compound, system, functional, remark, shortest distance from the molecule's Ga to the surface's O [Å], net Bader charge of the adsorbed molecule [e]
amorphous HfO2 with 6.7×10¹⁴ OH/cm², "trimethylgallium adsorbed, simulation cell cross-section 1.19 nm²", r2SCAN+rVV10, one patch of a glass that a learned potential made, 2.06, -0.07